With PBEsol on r²SCAN+rVV10 geometries, we obtain for a free-standing (011) film of 8 cation layers cut from polar orthorhombic (Pca21) HfO2 (polar axis c, with 1 × (O replaced by NH) on each face per 37 Å² cell) (remark: not checked against measurements; it may have no barrier to the lower form; sensitive to the arrangement of H; only metastable) a difference in vacuum energy level, positively poled face minus negatively poled face of -1.18 eV.